DFT results

glassy InGaZnO₄, Zn atom (bonded to 5 O; 3.17 Å from the defect) at an O vacancy holding one H (charge -1; as H on metal; the missing O was bonded to 2 Ga and 1 Zn; nearest metals Zn at 1.6 Å, Ga at 1.8 Å, Ga at 1.9 Å, Zn at 3.2 Å and In at 3.3 Å) | r2SCAN (remark: such values missed their lab check; a learned potential made the glass; it may ionize in a larger cell; metals trap two of the electrons, and in HSE06 such forms are almost never as stable as charge +1) | nuclear quadrupole coupling constant C_Q of ⁶⁷Zn: 22.3 MHz | asymmetry ηQ of the quadrupole coupling tensor: 0.37
amorphous mixed oxide of indium, gallium and zinc in the atomic proportions 1:1:4, Zn atom (with a share of the trapped electrons; neighbours O at 1.97, 2.05 and 2.07 Å; nearest metal Zn at 2.50 Å; 1.58 Å from the defect) at an O vacancy holding one H (charge -1; as H on metal; the missing O was bonded to 4 Zn; nearest metals Zn at 1.1 Å, Zn at 1.6 Å, Zn at 2.2 Å, Zn at 3.2 Å and Zn at 3.3 Å) | r2SCAN (remark: such values missed their lab check; a learned potential made the glass; metals trap two of the electrons, and in HSE06 such forms are almost never as stable as charge +1; includes a lasting rearrangement of the glass) | nuclear quadrupole coupling constant C_Q of ⁶⁷Zn: -11.6 MHz | asymmetry ηQ of the quadrupole coupling tensor: 0.07
amorphous In-Zn-O with In:Zn = 1:1, Zn atom (bonded to 4 O; 3.97 Å from the defect) at an O vacancy (charge +2; the missing O was bonded to 4 In; nearest metals In at 2.1 Å, In at 2.3 Å, In at 2.3 Å, In at 2.6 Å and Zn at 3.0 Å) | r2SCAN (remark: such values missed their lab check; a learned potential made the glass) | nuclear quadrupole coupling constant C_Q of ⁶⁷Zn: -7.9 MHz | asymmetry ηQ of the quadrupole coupling tensor: 0.57
amorphous mixed oxide of indium, gallium and zinc in the atomic proportions 1:3:6, Zn atom (bonded to 4 O; 3.90 Å from the defect) at an O vacancy (charge 0; the missing O was bonded to 1 Ga and 3 Zn; nearest metals Zn at 2.1 Å, Zn at 2.1 Å, Zn at 2.5 Å, Ga at 2.6 Å and Ga at 3.1 Å) | r2SCAN (remark: such values missed their lab check; a learned potential made the glass; the sign means little, as η is near 1) | nuclear quadrupole coupling constant C_Q of ⁶⁷Zn: -16.0 MHz | asymmetry ηQ of the quadrupole coupling tensor: 1
amorphous In-Ga-Zn oxide (In:Ga:Zn = 1:1:2), Zn atom (bonded to 4 O; 3.94 Å from the defect) at interstitial H (charge -1; as a hydroxyl; nearest metals Ga at 2.5 Å, Zn at 2.8 Å, In at 2.9 Å, Ga at 3.0 Å and Zn at 3.3 Å) | HSE06 on r2SCAN geometries (remark: such values missed their lab check; a learned potential made the glass; metals trap two of the electrons, and in HSE06 such forms are almost never as stable as charge +1; includes a lasting rearrangement of the glass) | nuclear quadrupole coupling constant C_Q of ⁶⁷Zn: -30.4 MHz
amorphous In-Zn-O with In:Zn = 1:5, Zn atom (bonded to 4 O; to 5 O without the defect; 3.17 Å from the defect) at interstitial H (charge -1; as a hydroxyl; nearest metals Zn at 2.4 Å, Zn at 2.5 Å, Zn at 2.5 Å, Zn at 2.6 Å and Zn at 2.7 Å) | LAK on r2SCAN geometries (remark: such values missed their lab check; a learned potential made the glass; metals trap two of the electrons, and in HSE06 such forms are almost never as stable as charge +1; includes a lasting rearrangement of the glass) | nuclear quadrupole coupling constant C_Q of ⁶⁷Zn: 19.0 MHz
amorphous In-Zn-O with In:Zn = 1:3, Zn atom (bonded to 5 O; 3.84 Å from the defect) at an O vacancy (charge 0; the missing O was bonded to 1 In and 3 Zn; nearest metals Zn at 1.8 Å, Zn at 1.8 Å, Zn at 1.8 Å, In at 2.2 Å and Zn at 3.1 Å) | r2SCAN (remark: such values missed their lab check; a learned potential made the glass; includes a lasting rearrangement of the glass) | nuclear quadrupole coupling constant C_Q of ⁶⁷Zn: 19.6 MHz | asymmetry ηQ of the quadrupole coupling tensor: 0.58
amorphous mixed oxide of indium, gallium and zinc in the atomic proportions 2:1:2, Zn atom (bonded to 4 O at 1.93 to 2.10 Å), pristine structure from quench run 2 | HSE06 on r2SCAN geometries (remark: such values missed their lab check; a learned potential made the glass) | nuclear quadrupole coupling constant C_Q of ⁶⁷Zn: -17.5 MHz
amorphous mixed oxide of indium, gallium and zinc in the atomic proportions 4:2:3, Zn atom (bonded to 4 O at 1.94 to 2.14 Å), pristine structure from quench run 4 | HSE06 on r2SCAN geometries (remark: such values missed their lab check; a learned potential made the glass) | nuclear quadrupole coupling constant C_Q of ⁶⁷Zn: 25.0 MHz
amorphous mixed oxide of indium, gallium and zinc in the atomic proportions 5:1:6, Zn atom (bonded to 4 O at 1.93 to 2.02 Å), pristine structure from quench run 1 | r2SCAN with semicore states (remark: such values missed their lab check; a learned potential made the glass; the sign means little, as η is near 1) | nuclear quadrupole coupling constant C_Q of ⁶⁷Zn: 14.7 MHz